Simulation summary

PtSbSe(100) surface (#31), film 10.2 angstroms in thickness by SCAN+rVV10 -> work function 4.9 eV
cesium hydride CsH (#194), (10-10) slab, film 7.4 angstroms in thickness by DFT (LDA) -> ionization energy 2.1 eV
titanium vanadium germanide TiVGe (#129) by PBEsol+DMFT -> largest lasting moment of a d shell in the paramagnet 0.193 μB, largest instantaneous moment of a d shell 1.850 μB, mass enhancement of the quasiparticles 1.242
Cd2Ge2PAs3 (C2) by DFT-PBEsol -> formation energy -0.1 eV per atom
Ca5PdAu4, (110) film, about 8 Å thick, with Cu for the outermost Au by optPBE-vdW -> calculated band gap 0.0 eV
Sr2Ca6Ir (Fm-3m), Pd substituting for Ir, 1 in 4 by optB88-vdW -> density of states within about 0.4 eV of the Fermi level 0.922 states/eV per atom
beryllium cadmium zinc sulfide Be2Cd2Zn3S7 (#8), substitutional In on the Cd site (In(Cd)) (site 2 of 2), on 1 of 6 sublattice sites by DFT-PBEsol -> substitution energy 1.3 eV
barium nickel tin antimonide BaNi2SnSb (#129), (100) slab, film 6.8 angstroms in thickness by DFT-r2SCAN -> surface energy 0.8 J/m²
bismuth iron aluminum oxide Bi2FeAlO6 (#148), neutral Al-on-Fe antisite defect (Al(Fe)), cell size N_atoms = 40 by PBEsol+DMFT (remark: not the ground state) -> largest lasting moment of a d shell in the paramagnet 4.722 μB, largest instantaneous moment of a d shell 4.747 μB
niobium tungsten oxide Nb2W2O11 (#166) by r²SCAN+rVV10 -> formation energy -2.5 eV per atom
Ti-Rh-Zn compound Ti2Rh9Zn (#123), neutral Ti-on-Zn antisite defect (Ti(Zn)), cell size N_atoms = 48 by DFT-r2SCAN -> mean outward shift of the defect site's first shell of neighbours 0.003 Å, largest shift of a host atom 0.043 Å
NbSe2Cl2 (P-1) by TASK (remark: doubtful) -> electron effective mass 1.52 electron masses